Simulation summary

Formula  Symmetry  Method  G0W0-BSE energy of the first direct exciton [eV]  Computed binding energy of the exciton associated with the optical gap [eV]
Mg$_{2}$InSbO$_{6}$  R3  G0W0 with the Bethe-Salpeter equation (from r2SCAN)  4.56  0.34